First-principles data

Formula	Space group	System	Method	Result
cuprite (dicopper oxide)	-	temperature: 300, carriers: electrons, doping: 19	r2SCAN	ratio of the best axis's peak power factor with electrons at 300 K by AMSET to the worst axis's at that doping 1.0; peak figure of merit with electrons at 300 K for an assumed lattice 0.28; electrons' deformation potential 6.0 eV; electronic permittivity, as AMSET was given it 8.2; static permittivity, as AMSET was given it 9.1
monoclinic Mo2WSnO8	No. 8	temperature: 300, carriers: electrons, doping: 19	r2SCAN	ratio of the best axis's peak power factor with electrons at 300 K by AMSET to the worst axis's at that doping 9.7; peak figure of merit with electrons at 300 K for an assumed lattice 0.27; electrons' deformation potential 0.9 eV; electronic permittivity, as AMSET was given it 7.0; static permittivity, as AMSET was given it 14.7; polar phonon's effective energy 59 meV
TlGa3O6	Cm	temperature: 300, carriers: electrons, doping: 19	r2SCAN	ratio of the best axis's peak power factor with electrons at 300 K by AMSET to the worst axis's at that doping 1.1; peak figure of merit with electrons at 300 K for an assumed lattice 0.09; electrons' deformation potential 5.4 eV; electronic permittivity, as AMSET was given it 4.4; static permittivity, as AMSET was given it 12.4; polar phonon's effective energy 55 meV